At the r2SCAN meta-GGA level, Sc on Zn's site in zinc-blende ZnS in F-43m (charge +1, atom: S with 3 Zn at 2.38 Å and 1 Sc at 2.44 Å, 2.4 Å from the defect) shows a net Bader charge on S in the ground state of -1.05 e and a shift in the QTAIM atomic charge of S from its value in the defect-free crystal of -0.11 e.

At the r2SCAN meta-GGA level, polar orthorhombic (Pca21) HfO2 with La on 6.25% of the cation sites and Nb on 6.25% of the cation sites ((001) film at -2% biaxial strain, one quasi-random Hf28La2Nb2O64 cell, uniform polarization reversal with oxygen crossing the cation planes, through Pbcm) (remark: not checked against measurements) shows a polarization switching barrier of 140.1 meV per formula unit, an energy of the switched state relative to the initial state, with the dopant sites unchanged of 1.9 meV per formula unit and a half the switched polarization along c of 68.3 μC/cm2.

At the r²SCAN+rVV10//rev-vdW-DF2 level, SiH3SiHSiH3 on Si-terminated TaSi2(10-12) with 11.8 preadsorbed Si atoms per nm² (1.53 nm² cell) (remark: the same calculation in rev-vdW-DF2 missed its lab check on clean surfaces) shows a formation energy relative to SiH4(g) and H2(g) of -1.20 eV.

At the LAK on r²SCAN geometries level, a Zn atom (bonded to 4 O; 3.36 Å from the defect) at an O vacancy (charge +2; the missing O was bonded to 3 Ga; nearest metals Ga at 1.8 Å, Ga at 1.8 Å, Ga at 2.3 Å, Zn at 3.3 Å and Zn at 3.4 Å) in amorphous oxide of Ga and Zn in the atomic ratio 1:1 (remark: such values missed their lab check; a learned potential made the glass; includes a lasting rearrangement of the glass) shows a zinc-67 quadrupolar coupling C_Q of 21.6 MHz.

At the r²SCAN+rVV10//rev-vdW-DF2 level, N2H4* decomposition to NH2NH* and H* on the (211) face of rhodium carrying 1.7 acetylacetonate groups per square nanometer (1.78 nm² cell, acac: acetylacetonate) (remark: the same calculation in rev-vdW-DF2 missed its lab check on clean surfaces' barriers; the slab's lower magnetic state isn't used; the clean surface's cell may differ in width) shows a ΔEa,app (covered − clean), with gas-phase reference states of 0.05 eV.

At the r2SCAN meta-GGA level, C on O's site next to Sr on Zr's site in monoclinic ZrO2 in P21/c (charge 0, on the O site with 3 Zr at 2.05 to 2.16 Å, atom: C with 2 O at 1.46 to 1.57 Å, 3 Zr at 2.18 to 2.45 Å and 1 Sr at 2.76 Å, part of the defect) shows a net Bader charge on C in the ground state of -0.10 e.

According to CCSD(T)//ωB97X-D3(BJ), the gas-phase dissociative ionization e⁻ + ZrCpBr2 → ZrBr2 + Cp⁺ + 2 e⁻ (remark: not checked against measurements) has a thermochemical reaction threshold ΔE(0 K) of 13.33 eV.

At the HSE06 ΔSCF level, an N atom (bonded to 1 H at 1.03 Å and 3 Si at 1.88 to 1.90 Å; bonded to the added H; 0.8 Å into the 4H-SiC from the interface) at interstitial H (charge +1; at the interface) in a stack of nitrided 4H-SiC(11-20)/SiO2 stack (remark: atoms' shifts narrowly missed their lab check; one small model of the interface) shows a N 1s binding energy shift with respect to the same atom without the defect of 2.88 eV.

At the r²SCAN molecular dynamics level, one impact of a neutral 5 eV Cl atom on Si(100)-(2×1) surface with all dimers doubly occupied by F (one per dimer atom) (incident along the normal, aimed at a point 0.1 Å from the highest Si atom, on a line that passes 0.59 Å from F 1.5 Å above the top and 0.10 Å from Si at the top, slab at 0 K) (remark: not checked against measurements; one trajectory, not a mean) shows a relaxed depth of the Cl that stays below the host's highest atom, negative above it of -1.9 angstrom, a number of the slab's bonds left broken between the atoms that remain, after relaxing of 1 and a number of bonds created between the surviving slab atoms after relaxation of 0.00.

At the transition-state theory with Eckart tunneling on PBE0-D3(BJ)//ωB97X-D3(BJ) level, the gas-phase abstraction reaction of CrO2Cl2 with SiH3 to give CrO2Cl and SiH3Cl (remark: not checked against measurements; overstated, as the saddle lies below the reactants) shows a log₁₀[k∞(100 °C)/(cm³ molec⁻¹ s⁻¹)] of -9.8, a log₁₀[k∞(200 °C)/(cm³ molec⁻¹ s⁻¹)] of -10.4, a log₁₀[k∞(300 °C)/(cm³ molec⁻¹ s⁻¹)] of -10.7 and a log₁₀[k∞(400 °C)/(cm³ molec⁻¹ s⁻¹)] of -11.0.

At the HSE06 on r²SCAN geometries level, an O atom (bonded to 2 In and 2 Ga; 2.74 Å from the defect) at an O vacancy with one H 3.4 Å away (charge +1; as H on metal; the missing O was bonded to 1 In and 3 Ga; the metals nearest to the vacant site are Ga at 1.8 Å, Ga at 2.0 Å, Ga at 2.2 Å, In at 2.7 Å and Ga at 3.3 Å) in amorphous In-Ga oxide (In:Ga = 1:2) (remark: such values missed their lab check; a learned potential made the glass) shows a C_Q (e²qQ/h) of ¹⁷O of -2.16 MHz.

At the rev-vdW-DF2 level, CH2OH* → CH2* + OH* on the Al/Cu-terminated η2-CuAl(001) surface, indexed with b < c < a shows a C-O separation at the saddle point for the dissociating bond of 2.27 angstrom, an imaginary frequency of the transition state (magnitude, rigid slab) of 223 cm-1, a net Bader charge on the adsorbate in the activated complex of -1.33 e and a ZPE correction to the forward barrier of -0.13 eV.

According to r²SCAN+rVV10, the band of the twist of CH2 bonded to two C (the lower in wavenumber of 2 such; one mode per cell) at the reacting site after the step Ru(chd)(CO)3 → Ru(chd)(CO)2* + CO (chd = 1,3-cyclohexadiene) on hydroxylated α-Al2O3(0001), with 15.3 bridging OH per nm² (1.4 nm² cell) (remark: not checked against measurements; the product may have lower forms) has an absolute IR intensity A per cell (E-field perpendicular to the surface) of 3.1 km/mol.

According to r²SCAN + T-matrix, N incorporated on the O sublattice (N_O) in rutile SnO2 (neutral, 1 unpaired electron) (remark: not checked against measurements; leaves out scattering by the defect's spin or reorientation) has a lowest phonon scattering resonance frequency (sharp or broad) from phase-shift analysis of 7.6 THz.

At the ωB97X-D3(BJ) level, the gas-phase reaction TaCl5 + HBr → TaBrCl4 + HCl shows a change in entropy from reactants to products at 298 K and 1 bar of 7.2 J/(mol K) and a ΔZPVE from reactants to products of 0.6 kJ/mol.

At the DD-r²SCAN + one-dimensional multiphonon theory with HSE06 coupling level, a H interstitial next to Y incorporated on the Zr sublattice (H_i–Y_Zr) in ordered Hf0.5Zr0.5O2 in Pc, #7 (net spin 1 μB at charge -1 and 0 μB at charge -2, in a metastable form at charge -1) (remark: one charge is never the lowest (negative U); such values missed their lab check badly, and real capture can be far faster) shows an electron-capture cross section of the -1 charge state at 300 K, direct multiphonon process of 4e-19 cm².

At the rev-vdW-DF2 level, the band of the bend of OH bonded to Hf and Si (mixed with the Si-O stretch of O bonded to Hf and Si; one mode per cell) at the reacting site after the step O-H* + O-Hf(OH)3* → (O)2Hf(OH)2* + H2O (earlier: HfCl4 binds at O-H and loses Cl as HCl, then H2O replaces the grafted group's Cl with OH, releasing HCl (three times)) on amorphous SiO2 surface model (OH coverage = 4.1 nm⁻²) (1.5 nm² cell) (remark: such values missed their lab check in r2SCAN+rVV10; one small patch, and a learned potential made the glass; the product may have lower forms) shows a harm. freq. of 998 cm-1.

According to rev-vdW-DF2 on r²SCAN+rVV10 geometries, the reaction Ti-O + H2S → Ti-SH + H-O of one molecule with one Ti-O bond in TiO2 in non-crystalline form (at one 1.88 Å bond picked for a low transition state, with the attacked Ti bonded to 6 O, and the leaving O to 3 Ti at angles of 94° and 131° to the bond) (remark: not checked against measurements; a learned potential made the glass; other bonds change too; the search is unsure in glasses with a metal; includes a lasting rearrangement of the glass) has a pre-reactive complex energy relative to the separated reactants (free molecule and empty glass) of 0.35 eV.

According to r2SCAN meta-GGA, an O atom (bonded to 1 In and 3 Zn; 3.79 Å from the defect) at interstitial H (charge -1; as a hydroxyl; nearest metals Zn at 2.4 Å, In at 2.5 Å, Zn at 2.7 Å, In at 2.8 Å and In at 3.0 Å) in In-Ga-Zn oxide (amorphous, 4:1:1 metal atomic ratio) (remark: not checked against measurements; a learned potential made the glass; it may ionize in a larger cell; metals trap two of the electrons, and in HSE06 such forms are almost never as stable as charge +1; without the cell's charged background, about 0.2 eV higher per unit of positive charge; with the core hole its sign may differ) has an initial-state ΔBE(O 1s) vs. the O mean in the defect-free film of -0.09 eV and an O 1s binding energy shift in the initial-state approximation, relative to the same atom without the defect of 0.02 eV.

At the LAK on r²SCAN geometries level, an O atom (bonded to 4 In; 2.93 Å from the defect) at interstitial H (charge +1; as a hydroxyl; nearest metals In at 2.6 Å, Ga at 2.6 Å, In at 2.7 Å, In at 2.8 Å and In at 3.5 Å) in amorphous oxide of In and Ga in the atomic ratio 2:1 (remark: such values missed their lab check; a learned potential made the glass) shows a C_Q (e²qQ/h) of ¹⁷O of -1.83 MHz.

At the TASK on r²SCAN geometries level, GaSb (F-43m) with B on 3.12% of the Ga sites (5.5×10²⁰ cm⁻³) (periodic array of neutral dopants, at the undoped r2SCAN+rVV10 lattice, no spin-orbit coupling) (remark: not checked against measurements) shows a valence-band shift ΔEv relative to the undoped crystal, aligned at the host cores of -0.002 eV, an unfolded weight at the valence band edge Ev of 98 %, a B contribution to the valence band maximum of 0.4 %, a conduction-band shift ΔEc relative to the undoped crystal, aligned at the host cores of -0.091 eV, a remaining spectral weight at the bottom of the conduction band of 97 % and a B character of the CBM of 4.0 %.

According to RPBE on rescaled r²SCAN geometries, the N-O pair (interstitial N and interstitial O) in RuAl in Pm-3m, #221 (CsCl type structure, 108-site supercell, 3.02 Å apart, sharing no host neighbours, N beside 2 Al and 4 Ru, O beside 2 Al and 2 Ru) (remark: not checked against measurements; the interaction reaches far, so further shells and periodic images may matter) has a binding energy (positive for attraction) of -0.290 eV.

At the harmonic transition-state theory on r²SCAN+rVV10//rev-vdW-DF2 level, the reaction Rh(CH2CHCH2)(CO)2* → Rh(CO)2* + CH2CHCH2* on Si-terminated MnP-type RhSi(011) (axes b < a < c) precovered with 7.6 Cl per nm² (1.58 nm² cell) (remark: the same calculation in rev-vdW-DF2 missed its lab check on clean surfaces' barriers; the barrier may be too high, as the path starts above the reactants' lowest state; the layer rearranges into a higher form than its reference, and a lower one may exist; may be too fast, as any rise to the separated fragments isn't counted) shows a log10(reaction probability per collision from the gas) at 300 °C, site blocking by the layer ignored of -0.9.

According to HISS, Sn incorporated on the Zn sublattice (Sn_Zn) in ZnTe (net spin 1 μB at charge +1 and 0 μB at charge 0) has a mass-weighted structural difference ΔQ = (Σ mi ΔR_i²)^½ between charge states +1 and 0 of 3.40 amu^½ Å and a ΔR_max between charge states +1 and 0 of 0.14 angstrom.

At the rev-vdW-DF2 level, the band of the Si-N stretch of NH2 bonded to Hf and Si (one mode per cell) at the reacting site after the step N-Hf(NH2)(NEtMe)2* + NH3 → N-Hf(NH2)2(NEtMe)* + HNEtMe (earlier: Hf(NEtMe)4 binds at N-H and loses NEtMe as HNEtMe, then NH3 replaces the grafted group's NEtMe with NH2, releasing HNEtMe) on (0001) surface of β-Si3N4 bearing 6.0 NH2 and 6.0 NH per square nanometer (1.5 nm² cell) (remark: not checked against measurements; the product may have lower forms) shows an absolute IR intensity A per cell (E-field perpendicular to the surface) of 30 km/mol.

According to r2SCAN meta-GGA, Cl_O in amorphous In-Ga-Zn-O (In:Ga:Zn = 1:1:4) (remark: a learned potential made the glass; not checked against measurements; the sites that gave a value needn't be typical) has a standard deviation over sites of the Fermi level, counted upwards from the conduction band minimum, at which the ion takes two electrons and parts into a neutral O vacancy and a distant ion (charge +1) of 0.21 eV.

At the r²SCAN on HSE06 geometries level, Cr on Mg's site in MgO in Fm-3m (charge +2, spin 1, about C2h symmetry, nucleus: O with 1 Cr at 1.92 Å and 5 Mg at 2.14 to 2.35 Å, 1.92 Å from the atom with the most spin, mean of 4 alike) shows an electric quadrupole interaction constant eQV_zz/h of O-17 of -2.57 MHz and a net unpaired spin inside the atomic Voronoi polyhedron of -0.008 electrons.

At the harmonic transition-state theory on r²SCAN+rVV10//rev-vdW-DF2 level, the reaction Si2H6* → SiH3SiH2* + H* on Ni-terminated δ-Ni2Si(100) (axes b < a < c) precovered with 5.7 Cl per nm² (1.05 nm² cell) (remark: the same calculation in rev-vdW-DF2 missed its lab check on clean surfaces' barriers; the layer rearranges into a higher form than its reference, and a lower one may exist; it may split as it lands; the barrier may be too high, as the path starts above the reactants' lowest state; the saddle has no imaginary mode on a rigid slab) shows a log10(kf/s⁻¹) at 200 °C of 8.7, a log10(kf/s⁻¹) at 300 °C of 9.3 and a log10(kf/s⁻¹) at 400 °C of 9.6.

According to LAK on r²SCAN geometries, a Ga atom (bonded to 4 O; 2.56 Å from the defect) at an O vacancy (charge +2; the missing O was bonded to 2 In and 1 Ga; nearest metals Ga at 2.3 Å, In at 2.5 Å, In at 2.5 Å, Ga at 2.6 Å and In at 2.9 Å) in amorphous oxide of In and Ga in the atomic ratio 3:1 (remark: such values missed their lab check; a learned potential made the glass) has a ⁷¹Ga C_Q of 22.5 MHz.

At the DD-RSH-CAM level, vanadium incorporated on the B sublattice in c-BAs (remark: this method missed its lab check) shows a most positive stable charge state of 1 e and a lower limit of the stable charge states of -1 e.

According to r²SCAN+rVV10, Hf on Se's site in free-standing monolayer 2H-MoSe2 has a lowest-energy charge state for a mid-gap Fermi level of 0.00 e.

According to r²SCAN on HSE06 geometries, S on O's site in beta-Ga2O3 in C2/m (charge +3, spin 1/2, on the O site with 3 Ga at a mean 1.91 Å, about C1 symmetry, nucleus: S with 1 O at 1.58 Å and 2 Ga at 2.36 to 2.51 Å, part of the defect and with the most spin) (remark: this charge is never the stable one; the isotropic part lacks core polarization) has an isotropic hyperfine parameter a for ³³S of 60.1 MHz and a uniaxial hyperfine constant (A∥ − a)/2 of sulfur-33 of 62.6 MHz.